Simulation summary

Pb(HO2)3⁻ (aq) (distorted trigonal pyramidal, singlet, ligand bound by 3 O, protonated at O ×3; ligand, in any protonation state: peroxide) was studied in B3LYP-D4/C-PCM with no outer waters, where its length of the lead–oxygen bond to the ligand equals 2.353 Å.

Within B3LYP-D4/C-PCM with no outer waters, [Pb(HO2)(H2O2)(OH)] dissolved in water (distorted trigonal pyramidal, singlet, ligand bound by 1 O and 1 OH, protonated at O ×2 and coordinated O; ligand, in any protonation state: peroxide) is found to have a length of the lead–oxygen bond to the ligand of 2.268 Å, a bond length from Pb to the ligand's OH of 2.697 Å and a Pb–O(hydroxo) bond length of 2.270 Å.